compound & symmetry & case & method & remark & result \\
\hline
Al3 Ti1 & I4/mmm & V_Al–N complex, minimum-energy V_Al site, N neighbors: 3 Al + 2 Ti, incl. E$_f$(V_Al), μ_N from N$_2$(g), μ_Al from elemental Al & PBEsol on rescaled r2SCAN geometries & not checked against measurements & E$_{sol}$ (no ZPE) 0.52 eV; E$_{sol}$ incl. r2SCAN ZPE 0.53 eV \\
extra Mo atom in porous organosilicate dielectric (SiCOH) with 2 CH3 : 3 Si & - & charge state 0, averaged over the lowest-energy site in each cell & PBEsol on r2SCAN geometries & not checked against measurements; the glass is a bond-switching model & incorporation energy with respect to bulk Mo 5.71 eV; solution energy relative to a free molybdenum atom -1.41 eV \\
amorphous In$_2$O$_3$ with one added Ru atom & - & charge state +4, E$_F$ at midgap, averaged over the lowest-energy site of each cell & PBEsol on r2SCAN geometries & not checked against measurements; a learned potential made the glass; an electronic state is unsure; charge or spin leaves the guest in some cells & incorporation energy with respect to bulk Ru -2.32 eV; solution energy relative to a free ruthenium atom -10.08 eV \\
an extra La atom in amorphous Ta2O5 & - & charge +3, Fermi level at mid-gap, mean over cells' lowest sites & DD-PBE0 on r2SCAN geometries & not checked against measurements; a learned potential made the glass; the glass settled further in some cells & solution energy relative to a free lanthanum atom -11.97 eV \\